Computed values

crystal & method & remark & interfacial separation [angstrom] \\
\hline
rock salt-type TiC(110) covered by Sb(0001) & r2SCAN+rVV10 & - & 1.79 \\
pseudobrookite-type Ta$_{3}$N$_{5}$(011) covered by Ta(110) & r2SCAN+rVV10 & - & 1.10 \\
MnP-type NiGe(011) covered by Ir(001) & r2SCAN+rVV10 & - & 1.72 \\
rock salt-type NaCl(110) covered by Sb(0001) & r2SCAN+rVV10 & - & 2.98 \\
Ag(001) on TiO2(110) (rutile structure) & r2SCAN+rVV10 & - & 1.89 \\
wurtzite-type BeO(11−20) covered by Pd(111) & r2SCAN+rVV10 & - & 2.23 \\
paratellurite-type TeO$_{2}$(100) covered by RuAl(110) & r2SCAN+rVV10 & - & 1.15 \\
Nb(110) on Al-ended Ti2AlN(0001) (211 MAX structure) & r2SCAN+rVV10 & - & 2.26 \\
Sr-terminated orthorhombic perovskite-type SrHfO$_{3}$(101) covered by Cu(111) & r2SCAN+rVV10 & - & 2.43 \\
sinoite-type Si$_{2}$N$_{2}$O(010) covered by Ru(0001) & r2SCAN+rVV10 & - & 1.82 \\
BN(0001) (layered boron nitride type) covered by TiAl(101) & r2SCAN+rVV10 & - & 3.80 \\
Ag(111) on La2SiO5(−101) (X1 oxyorthosilicate structure) & r2SCAN+rVV10 & - & 2.16 \\
rhombohedral perovskite-type LaAlO$_{3}$(10−14) covered by Ag(111) & r2SCAN+rVV10 & - & 2.22 \\
X2 oxyorthosilicate-type Y$_{2}$SiO$_{5}$(−111) covered by Fe(110) & r2SCAN+rVV10 & - & 1.70 \\
orthorhombic perovskite-type SrSnO$_{3}$(001) covered by Ru(0001) & r2SCAN+rVV10 & the interface didn't stay intact & 1.42 \\
SrO-terminated cubic perovskite-type SrTiO$_{3}$(001) covered by Fe(110) & r2SCAN+rVV10 & - & 2.38 \\
Ir(001) on Ti-ended Ti2SnC(0001) (211 MAX structure) & r2SCAN+rVV10 & - & 2.04 \\
andalusite-type Al$_{2}$SiO$_{5}$(101) covered by Ru(0001) & r2SCAN+rVV10 & - & 1.81 \\
fluorite-type ThO$_{2}$(111) covered by NiAl(110) & r2SCAN+rVV10 & - & 2.12 \\
sinoite-type Si$_{2}$N$_{2}$O(110) covered by Li(110) & r2SCAN+rVV10 & - & 1.28 \\
Ga$_{2}$O$_{3}$(0001) (corundum type) covered by Sn(100) & r2SCAN+rVV10 & - & 2.45 \\
orthorhombic perovskite-type CaSnO$_{3}$(001) covered by Pd(111) & r2SCAN+rVV10 & - & 1.73 \\
Pt(001) on ZrSiO4(101) (zircon structure) & r2SCAN+rVV10 & - & 2.16 \\
lithium niobate-type LiTaO$_{3}$(10−10) covered by Pd(111) & r2SCAN+rVV10 & - & 1.91 \\